{"formula": "Ho8Cr7MoO32", "sg": "#23", "xc": "r²SCAN+U", "density ρ [g cm⁻³]": 6.04, "decomposition energy (negative if stable) [meV/atom]": 14}
{"formula": "Sr3BiN", "sg": "#194", "xc": "r2SCAN meta-GGA", "total magnetic moment per atom [Bohr magnetons per atom]": 0.00}
{"formula": "Sn2Te3", "sg": "#166", "xc": "r²SCAN+rVV10", "exfoliation energy [meV Å⁻²]": 22.7, "exfoliation energy without dispersion correction [meV Å⁻²]": 6.33}
{"formula": "TmCu2Ge2", "sg": "#139", "xc": "r2SCAN meta-GGA", "density ρ [g cm⁻³]": 9.00, "decomposition energy (negative if stable) [meV/atom]": -13, "N(EF) [per eV per atom]": 0.19}
{"formula": "LiCuGa2Te4 (100)", "sg": "#82", "xc": "r2SCAN meta-GGA", "non-dissociative CO2 adsorption energy with the r2SCAN functional [eV]": -0.44}
{"formula": "Al2Hf5N3", "sg": "#166", "xc": "r2SCAN meta-GGA", "K0 [GPa]": 181}
{"formula": "mullite-type Bi2Al4O9", "xc": "r2SCAN meta-GGA", "G-modulus [GPa]": 79, "elastic modulus (E) [GPa]": 194}
{"formula": "AsTe5", "sg": "Cmmm", "xc": "r²SCAN+rVV10", "total magnetic moment per atom [Bohr magnetons per atom]": 0.00}